Calculated properties

formula; space group; case; method; remark; result; experiment
VSn2S5Se; Cm; -; rVV10; -; "a-axis lattice constant 13.28 Å; b-axis lattice constant 3.648 Å; cell parameter along the c axis 8.720 Å; crystallographic density D_x 4.265 g/cc; mean nearest-neighbour distance 2.497 Å; β (conventional cell) 103.4 °"; -
Hf4Ti3CN6; R3m; Sn substituting for Ti (site 1 of 3), 8.33% Sn; r2SCAN; -; "a-axis lattice constant 3.164 Å; cell parameter along the c axis 53.34 Å; mean dopant–neighbour distance over the 6 closest atoms 2.200 Å; relative change in mean atomic volume 1.205 %"; -
Ba2WO5; Pnma; Sr_Ba (site 1 of 2), 1 in 8; r2SCAN; -; "a-axis lattice constant 7.415 Å; b-axis lattice constant 5.720 Å; cell parameter along the c axis 11.41 Å; mean dopant–neighbour distance over the 10 closest atoms 2.784 Å; relative change in mean atomic volume -1.413 %"; -
TaPt2Se6; P-3m1; Bi substituting for Ta, 1 in 4; r²SCAN+D3(BJ); -; "a-axis lattice constant 3.714 Å; cell parameter along the c axis 16.84 Å; mean dopant–neighbour distance over the 6 closest atoms 2.804 Å; relative change in mean atomic volume 1.346 %"; -
FePt3; I4/mmm; -; r2SCAN; -; "a-axis lattice constant 3.898 Å; cell parameter along the c axis 7.755 Å; crystallographic density D_x 18.07 g/cc; mean nearest-neighbour distance 2.749 Å; minimum distance between any two atoms 2.749 Å"; FePt3 (isoferroplatinum, Pm-3m): density = 18.42 g/cm³ (calculated from X-ray cell)
CuGe2P3; Cc; -; r2SCAN; -; "a-axis lattice constant 6.534 Å; b-axis lattice constant 11.35 Å; cell parameter along the c axis 6.551 Å"; -
HfZr2; P6/mmm; -; r2SCAN; -; "a-axis lattice constant 5.008 Å; cell parameter along the c axis 3.127 Å; crystallographic density D_x 8.823 g/cc; mean nearest-neighbour distance 2.970 Å; minimum distance between any two atoms 2.892 Å"; -
Hf4MnRh3; P4/mmm; Pt_Rh (next to 8 Hf and 6 Rh), 1 in 12; PBEsol; -; "a-axis lattice constant 3.200 Å; cell parameter along the c axis 12.87 Å; mean dopant–neighbour distance over the 14 closest atoms 2.987 Å; relative change in mean atomic volume 0.410 %"; -
CrMnRh6; P4/mmm; -; PBEsol; -; "a-axis lattice constant 5.291 Å; cell parameter along the c axis 3.739 Å"; -
NbSiBi; P4/nmm; -; r2SCAN; -; "a-axis lattice constant 3.726 Å; cell parameter along the c axis 8.456 Å; crystallographic density D_x 9.333 g/cc; mean nearest-neighbour distance 2.744 Å; mean interatomic distance between bismuth and its 9 nearest neighbouring atoms 3.167 Å"; -
La2Ti2SiO9; C2/m; In_Ti (site 1 of 2), 1 in 4; r2SCAN; -; "a-axis lattice constant 17.17 Å; b-axis lattice constant 5.881 Å; cell parameter along the c axis 7.634 Å; mean dopant–neighbour distance over the 6 closest atoms 2.108 Å; relative change in mean atomic volume 2.420 %"; -
Mg6AuGa; -; (100) film, about 7 Å thick ({110} on the underlying tetragonal axes); PBEsol; -; "a-axis lattice constant 4.905 Å; b-axis lattice constant 13.22 Å; mean nearest-neighbour distance 2.884 Å; thickness between the outermost atoms 5.430 Å"; -
Ge2SiC; R3m; Ga_Si (next to 3 C and 1 Si), 12.5% Ga; r2SCAN; -; "a-axis lattice constant 3.557 Å; cell parameter along the c axis 36.58 Å; mean dopant–neighbour distance over the 4 closest atoms 2.275 Å; relative change in mean atomic volume 0.107 %"; -
CaWO4; I4_1/a; Mg_Ca, 25% Mg; HSE06; -; "a-axis lattice constant 5.197 Å; cell parameter along the c axis 11.20 Å; mean dopant–neighbour distance over the 8 closest atoms 2.361 Å; relative change in mean atomic volume -4.234 %"; -
Al2CO; I-42d; -; HSE06; -; "a-axis lattice constant 4.406 Å; cell parameter along the c axis 9.176 Å; crystallographic density D_x 3.057 g/cc; mean nearest-neighbour distance 1.922 Å; minimum distance between any two atoms 1.909 Å"; Al2CO (wurtzite type, P63mc): density = 3.09 g/cm³ (X-ray density, x-ray diffraction)
LaAuGe; P-6m2; As_Ge, 1 in 12; r2SCAN; -; "a-axis lattice constant 4.437 Å; cell parameter along the c axis 4.246 Å; mean dopant–neighbour distance over the 3 closest atoms 2.614 Å; relative change in mean atomic volume -0.082 %"; -
orthorhombic CdP2; -; Co_P (site 2 of 2), 1 in 16; r2SCAN; -; "a-axis lattice constant 9.904 Å; b-axis lattice constant 5.379 Å; cell parameter along the c axis 5.252 Å; mean dopant–neighbour distance over the 2 closest atoms 2.074 Å; relative change in mean atomic volume -0.320 %"; -
CdZn2Se3; P2_1/m; -; HSE06+D3; -; "a-axis lattice constant 6.687 Å; b-axis lattice constant 4.246 Å; cell parameter along the c axis 10.11 Å; crystallographic density D_x 5.622 g/cc; mean nearest-neighbour distance 2.534 Å; β (conventional cell) 98.77 °"; -
TaNb6; I4/mmm; -; r2SCAN; -; "a-axis lattice constant 3.303 Å; cell parameter along the c axis 23.13 Å; crystallographic density D_x 9.720 g/cc; mean nearest-neighbour distance 2.858 Å; minimum distance between any two atoms 2.854 Å"; -
L12 Fe3Ga; -; Co_Fe, 1 in 24; PBEsol; -; "a-axis lattice constant 3.598 Å; mean dopant–neighbour distance over the 12 closest atoms 2.539 Å; relative change in mean atomic volume -0.025 %"; -
Y2CrMoCSi2; Cm; W_Cr, 1 in 4; r2SCAN; -; "a-axis lattice constant 10.86 Å; b-axis lattice constant 3.786 Å; cell parameter along the c axis 7.079 Å; ⟨d_NN⟩ at the dopant site 1.985 Å; relative change in mean atomic volume 1.319 %"; -
Cs6Tl3Ti3Br17Cl; I4mm; -; r2SCAN; doubtful: the run may have ended in a false, metastable or unconverged electronic or spin state; "a-axis lattice constant 8.131 Å; cell parameter along the c axis 34.07 Å"; -
Sr2Cu4GeP3; P-4m2; As_P (4-fold site), 1 in 12; r2SCAN; -; "a-axis lattice constant 4.145 Å; cell parameter along the c axis 10.01 Å; mean dopant–neighbour distance over the 4 closest atoms 2.546 Å; relative change in mean atomic volume 0.624 %"; -
Fe18ReGe17; P-62m; -; r2SCAN; -; "a-axis lattice constant 8.607 Å; cell parameter along the c axis 8.280 Å"; -
ordered AlP0.75As0.25; P-4m2; -; r2SCAN; -; "a-axis lattice constant 3.910 Å; cell parameter along the c axis 11.04 Å"; -
La3CoBi; R-3m; Ru_Co, 1 in 7; r2SCAN; -; "a-axis lattice constant 7.547 Å; cell parameter along the c axis 9.239 Å; mean dopant–neighbour distance over the 6 closest atoms 2.726 Å; relative change in mean atomic volume 1.202 %"; -
SrHfO3; R-3c; vanadium atom occupying a Hf lattice site, 1 in 6; r2SCAN; -; "a-axis lattice constant 5.751 Å; cell parameter along the c axis 13.96 Å; mean dopant–neighbour distance over the 6 closest atoms 1.957 Å; relative change in mean atomic volume -2.724 %"; -
ordered Hg0.5Zn0.5S0.25Te0.75; Cm; Al_Zn (next to 4 Te), 1 in 8; r2SCAN; -; "a-axis lattice constant 16.20 Å; b-axis lattice constant 4.396 Å; cell parameter along the c axis 7.569 Å; mean dopant–neighbour distance over the 4 closest atoms 2.654 Å; relative change in mean atomic volume 1.394 %"; -
HgSbP; P3m1; Ge substituting for Sb, 1 in 9; PBEsol; -; "a-axis lattice constant 3.823 Å; cell parameter along the c axis 5.417 Å; mean dopant–neighbour distance over the 3 closest atoms 2.484 Å; relative change in mean atomic volume -0.903 %"; -
Hg3SSe2; Cc; -; r2SCAN; -; "a-axis lattice constant 7.463 Å; b-axis lattice constant 12.94 Å; cell parameter along the c axis 7.460 Å"; -
Co2PdNi; P3m1; Cu substituting for Pd (next to 3 Co and 9 Pd), 25% Cu; r2SCAN; -; "a-axis lattice constant 2.557 Å; cell parameter along the c axis 16.50 Å; mean dopant–neighbour distance over the 12 closest atoms 2.582 Å; relative change in mean atomic volume -2.017 %"; -
C15 CaRh2; -; -; r2SCAN; -; a-axis lattice constant 7.511 Å; a = 7.51 Å (MgCu2 type)